Computed values

Q: What does PET-MAD-S 1.6 (machine-learned potential) give for Cd6Se5Te (space group #8) ((100) in-plane biaxial strain of +0.8%)?
A: The strain-induced change in total energy is 0.810 meV per atom and the average in-plane stress (tensile positive) is 0.526 GPa.

Task: estimate the PBEsol result for MgPtTiO4 (space group #74) (ε_[001] = +2%, uniaxial).
Answer: strain-induced change in total energy 1.302 meV per atom and stress along the uniaxial loading direction (positive for tension) 1.914 GPa